Computed values

When a stepped Ag(100) surface with a single Co adatom at a close-packed step is calculated with transition-state theory on RPBE with r²SCAN+rVV10's prefactor (remark: the same calculation in r2SCAN+rVV10 missed its lab check on barriers), the rate constant k(25 °C) per path for descent of the step by hopping is 10 s⁻¹, the rate constant k(100 °C) per path for descent of the step by hopping is 2200 s⁻¹, the rate constant k(250 °C) per path for descent of the step by hopping is 960000 s⁻¹ and the rate constant k(400 °C) per path for descent of the step by hopping is 2.8e+07 s⁻¹.
We ran transition-state theory on RPBE with r²SCAN+rVV10's prefactor on a single Sn adatom at a close-packed step of W(110) (remark: the same calculation in r2SCAN+rVV10 missed its lab check on barriers) and found that its rate constant k(25 °C) per path for descent of the step by hopping is 61 s⁻¹, its rate constant k(100 °C) per path for descent of the step by hopping is 7900 s⁻¹, its rate constant k(250 °C) per path for descent of the step by hopping is 2e+06 s⁻¹ and its rate constant k(400 °C) per path for descent of the step by hopping is 4.4e+07 s⁻¹.
When a single manganese adatom at the B-type step edge, with its triangular microfacet, on rhenium (0001) is calculated with transition-state theory on r²SCAN+rVV10 (remark: this method missed its lab check on barriers), the rate constant k(25 °C) per path for descent of the step by hopping is 73000 s⁻¹, the rate constant k(100 °C) per path for descent of the step by hopping is 2.1e+06 s⁻¹, the rate constant k(250 °C) per path for descent of the step by hopping is 9.6e+07 s⁻¹ and the rate constant k(400 °C) per path for descent of the step by hopping is 8e+08 s⁻¹.
When a single Al adatom at a B step (with a triangular microfacet), with Mg in every second site of its edge, of Al(111) is calculated with transition-state theory on r²SCAN+rVV10 (remark: this method missed its lab check on barriers; the added element's arrangement is assumed), the rate constant k(25 °C) per path for descent of the step by hopping is 0.32 s⁻¹, the rate constant k(100 °C) per path for descent of the step by hopping is 150 s⁻¹, the rate constant k(250 °C) per path for descent of the step by hopping is 170000 s⁻¹ and the rate constant k(400 °C) per path for descent of the step by hopping is 8.2e+06 s⁻¹.
We ran transition-state theory on PBEsol with r²SCAN+rVV10's prefactor on a single Ag adatom at a B step (with a triangular microfacet) of Mg(0001) (remark: the same calculation in r2SCAN+rVV10 missed its lab check on barriers; the adatom is metastable, as it's lower once it enters or rearranges the surface) and found that its rate constant k(25 °C) per path for descent of the step by hopping is 1.4e+07 s⁻¹, its rate constant k(100 °C) per path for descent of the step by hopping is 1.4e+08 s⁻¹, its rate constant k(250 °C) per path for descent of the step by hopping is 2.1e+09 s⁻¹ and its rate constant k(400 °C) per path for descent of the step by hopping is 9.3e+09 s⁻¹.
When a single Co adatom at a square-microfacet (A-type) step on the Os(0001) surface is calculated with transition-state theory on r²SCAN+rVV10 (remark: this method missed its lab check on barriers), the rate constant k(25 °C) per path for descent of the step by hopping is 1.8e+06 s⁻¹, the rate constant k(100 °C) per path for descent of the step by hopping is 3.2e+07 s⁻¹, the rate constant k(250 °C) per path for descent of the step by hopping is 8.6e+08 s⁻¹ and the rate constant k(400 °C) per path for descent of the step by hopping is 5.4e+09 s⁻¹.
We ran transition-state theory on PBEsol with r²SCAN+rVV10's prefactor on a single Cu adatom at a square-microfacet (A-type) step on the Au(111) surface (remark: the same calculation in r2SCAN+rVV10 missed its lab check on barriers) and found that its rate constant k(25 °C) per path for descent of the step by hopping is 200000 s⁻¹, its rate constant k(100 °C) per path for descent of the step by hopping is 5.4e+06 s⁻¹, its rate constant k(250 °C) per path for descent of the step by hopping is 2.3e+08 s⁻¹ and its rate constant k(400 °C) per path for descent of the step by hopping is 1.8e+09 s⁻¹.
We ran transition-state theory on r²SCAN+rVV10 with PBEsol's prefactor on a single Bi adatom at a B step (with a triangular microfacet) of Pt(111) (remark: this method missed its lab check on barriers; the slab's magnetism may be an artefact) and found that its rate constant k(25 °C) per path for descent of the step by hopping is 150 s⁻¹, its rate constant k(100 °C) per path for descent of the step by hopping is 15000 s⁻¹, its rate constant k(250 °C) per path for descent of the step by hopping is 3e+06 s⁻¹ and its rate constant k(400 °C) per path for descent of the step by hopping is 5.5e+07 s⁻¹.
When a single Zr adatom at a close-packed step of fcc Co(100) is calculated with transition-state theory on r²SCAN+rVV10 with RPBE's prefactor (remark: this method missed its lab check on barriers), the rate constant k(25 °C) per path for descent of the step by hopping is 0.070 s⁻¹, the rate constant k(100 °C) per path for descent of the step by hopping is 34 s⁻¹, the rate constant k(250 °C) per path for descent of the step by hopping is 40000 s⁻¹ and the rate constant k(400 °C) per path for descent of the step by hopping is 2e+06 s⁻¹.
When a single gold adatom at the B-type step edge, with its triangular microfacet, on zinc (0001) is calculated with transition-state theory on PBEsol with r²SCAN+rVV10's prefactor (remark: the same calculation in r2SCAN+rVV10 missed its lab check on barriers; the adatom is metastable, as it's lower once it enters or rearranges the surface; only a scale, as the barrier is under 3 kT), the rate constant k(100 °C) per path for descent of the step by hopping is 8e+10 s⁻¹, the rate constant k(250 °C) per path for descent of the step by hopping is 1.8e+11 s⁻¹ and the rate constant k(400 °C) per path for descent of the step by hopping is 2.8e+11 s⁻¹.
When a single cobalt adatom at the B-type step edge, with its triangular microfacet, on palladium (111) is calculated with transition-state theory on PBEsol (remark: the same calculation in r2SCAN+rVV10 missed its lab check on barriers; the adatom is metastable, as it's lower once it enters or rearranges the surface), the rate constant k(25 °C) per path for descent of the step by hopping is 2.7 s⁻¹, the rate constant k(100 °C) per path for descent of the step by hopping is 720 s⁻¹, the rate constant k(250 °C) per path for descent of the step by hopping is 410000 s⁻¹ and the rate constant k(400 °C) per path for descent of the step by hopping is 1.4e+07 s⁻¹.
We ran transition-state theory on r²SCAN+rVV10 with RPBE's prefactor on a stepped Ni(100) surface with a single Zn adatom at a close-packed step (remark: this method missed its lab check on barriers) and found that its rate constant k(25 °C) per path for descent of the step by hopping is 1.1 s⁻¹, its rate constant k(100 °C) per path for descent of the step by hopping is 360 s⁻¹, its rate constant k(250 °C) per path for descent of the step by hopping is 280000 s⁻¹ and its rate constant k(400 °C) per path for descent of the step by hopping is 1.1e+07 s⁻¹.
When a single Mg adatom at a square-microfacet (A-type) step on the Ru(0001) surface is calculated with transition-state theory on RPBE with PBEsol's prefactor (remark: the same calculation in r2SCAN+rVV10 missed its lab check on barriers), the rate constant k(25 °C) per path for descent of the step by hopping is 2.8e+08 s⁻¹, the rate constant k(100 °C) per path for descent of the step by hopping is 1.7e+09 s⁻¹, the rate constant k(250 °C) per path for descent of the step by hopping is 1.3e+10 s⁻¹ and the rate constant k(400 °C) per path for descent of the step by hopping is 4e+10 s⁻¹.